Task: estimate the rev-vdW-DF2 result for the band of the Si-O stretch of OH bonded to Hf and Si (one mode per cell) at the reacting site after the step O-Hf(OMe)3* + H2S → O-Hf(OMe)2(SH)* + MeOH (earlier: Hf(OMe)4 monomer binds at O-H and loses OMe as MeOH) on α-cristobalite SiO2(101) with 4.9 single silanols per nm² (1.6 nm² cell) (remark: such values missed their lab check in r2SCAN+rVV10; the product may have lower forms; less sure, as it couples to atoms that were held).
Answer: harmonic normal-mode frequency 806 cm^-1

Task: estimate the PBEsol result for the band of the bend of CH bonded to two C, Ir and Pt (mixed with the bend of CH bonded to two C and Pt; twist of CH2 bonded to C and Ir; the 2nd highest in wavenumber of 5 such; one mode per cell) at the reacting site after the step Pt(MeCp)Me3 → C9H15Pt* + H* (Pt(MeCp)Me3 dissociates at a C-H bond of the ring's methyl) on bare Ir(111) (1.0 nm² cell) (remark: such values missed their lab check in r2SCAN+rVV10; the product may have lower forms).
Answer: harmonic normal-mode frequency 1178 cm^-1

Q: What does PBEsol give for the band of the bend of SiH bonded to Ge and two Si (2 modes per cell) beside the reacting site before the step SiHCl3(g) → SiHCl2* + Cl* (at two bonded surface atoms (bare Ge and bare Ge)) on otherwise H-terminated Si(110) (simulation cell of 1.3 nm²)?
A: The ω_harm (intensity-weighted mean) is 581 cm^-1.

Task: estimate the PBEsol at r2SCAN's lattice result for the Cᵢ defect in zincblende GaAs (F4̄3m) (charge 0, Cs but nearly C2v symmetry, local vibrational mode: the 2nd highest of 2) (remark: the ground state's spin is unsure).
Answer: harmonic frequency calculated in the 64-atom host supercell with one k-point 670 cm^-1

Q: What does PBEsol at r2SCAN's lattice give for a nearest-neighbor Oᵢ–Al_Y pair in cubic Y₂O₃ (Ia3̄) (charge 0, C1 symmetry, local vibrational mode: the 2nd highest of 2, mainly a stretch of O-Al) (remark: its lab check passed, but had no case like this; may lie within the host's longitudinal optical band)?
A: The mode frequency (harmonic) is 618 cm^-1.

Task: estimate the PBEsol result for the band of the rock of CH3 bonded to N (the lower in wavenumber of 2 such; 3 modes per cell) at the reacting site after the step SiMe3(NMe2) → SiMe3* + NMe2* on clean InP(110) slab (simulation cell of 1.5 nm²) (remark: the product may have lower forms).
Answer: ω_harm (intensity-weighted mean) 1070 cm^-1

Task: estimate the rev-vdW-DF2 result for the band of the Mo-O stretch of O bonded to Mo (one mode per cell) at the reacting site after the step MoO2Cl2 → MoO2Cl* + Cl* on bare SnO₂(110) in the rutile structure (simulation cell of 1.3 nm²) (remark: such values missed their lab check in r2SCAN+rVV10; the product may have lower forms).
Answer: harmonic normal-mode frequency 1010 cm^-1

Q: What does r²SCAN give for B on Al's site next to Si on Al's site in wurtzite AlN (P63mc) (charge +1, C1 symmetry, local vibrational mode: the 4th highest of 4, mostly of atoms other than the defect's B and Si, in a phonon gap) (remark: its lab check passed, but had no case like this)?
A: The mode frequency (harmonic) is 593 cm^-1.